Calculations on CdBa4O5 (I4/m) (in the Ba4SrO5 lattice) with PBEsol yield a me* of 0.38 m_e. Calculations on Mg6Te5Se (C2/m) with PBEsol yield a θD from elastic constants of 301.9 K. Calculations on BaLi4P2 (Cmmm) with LDA yield an average volume per atom of 19.4 A^3/atom. Calculations on YPd4Cu2Al (R-3m) with HSE06 (remark: doubtful: it includes the strain energy of another functional's geometry) yield a formation energy of -0.75 eV per atom. Calculations on Ba2KO6I (R-3) (+1.6% uniaxial strain parallel to [11-20]) with HSE06 (remark: doubtful: the cells may differ in a second way, such as a distortion that only some of them made, so their differences needn't come from the stated change) yield a calculated VBM–CBM gap of 4.74 eV. With PBEsol, we obtain for Au5Cr (C2/m) (+2% uniaxial strain parallel to [001]) a cell parameter a of 4.977 Å, a cell parameter along the b axis of 8.482 Å, a cell length c of 5.061 Å, a density ρ of 17.20 g/cm³, a mean nearest-neighbor separation of 2.809 Å and a shortest center-to-vertex distance in the Au coordination polyhedron of 2.776 Å. With OFR2, we obtain for AlPt8 (I4/mmm) a formation energy of -0.32 eV per atom. With HSE06, we obtain for Sr4Li4AsPBi2 (P-6m2) a calculated VBM–CBM gap of 1.43 eV. With r2SCAN, we obtain for Y4La (R-3m) a single-crystal elastic constant C33 of 69.52 GPa, a single-crystal elastic constant C44 of 14.76 GPa, a ν_VRH of 0.287, a polycrystalline longitudinal sound velocity of 3.456 km/s, a transverse acoustic velocity vT in polycrystalline form of 1.889 km/s and a θD from elastic constants of 193.7 K. Calculations on Cu2Au6Ca3Ba (R3m) with MACE-MPA-0 (machine-learned potential) yield a softest optical mode frequency at q = 0 (negative if unstable) of 19.63 cm^-1. Calculations on Al2CuCoRu2Ti2 (P-4m2) (33% unlike-species pairs, P-4m2 ordering) with r2SCAN+rVV10 yield a density of electronic states g(E) within roughly 0.4 eV on either side of the Fermi level of 0.360 states/eV per atom. With DD-r2SCANH, we obtain for Pb2HfSnO6 (P4/mmm) a calculated VBM–CBM gap of 4.02 eV.